formula & case & theory & remark & distance from the attacked Ge to the leaving Se [Å] & distance from the attacked Ge to the molecule's Cl [Å] & distance from the molecule's Cl to the transferred H [Å] & distance from the leaving Se to the transferred H [Å] \\
\hline
vitreous GeSe & reaction Ge-Se + HCl → Ge-Cl + H-Se of one molecule with one Ge-Se bond, at one 2.41 Å bond picked for a low transition state, with the attacked Ge bonded to 1 Se and 3 Ge, and the leaving Se to 2 Ge at an angle of 113° to the bond, in the product & r²SCAN+rVV10 & a learned potential made the glass; the attacked bond doesn't fully break & 2.57 & 2.28 & 2.91 & 1.49 \\